DFT (LDA) run on In2GaN3 in P-3m1, #164 (remark: doubtful: the gap is so narrow that the bands may be crossed or inverted) finished: calculated E_g^dir = 0.366 eV
GFN1-xTB (tight binding) run on ZrSi5N8 in I-4, #82 finished: conduction-band effective mass = 4.13 m_0
PBE+D3 run on HgMgS2 in R3m, #160 finished: C13 = 43.63 GPa, C33 = 85.99 GPa, C44 = 13.19 GPa
PET-OMAD-S (machine-learned potential) run on Ti2SiGe in P2/m, +1.5% biaxial strain in the (001) plane (remark: without LO-TO splitting) finished: highest Γ-point phonon frequency = 345 cm^-1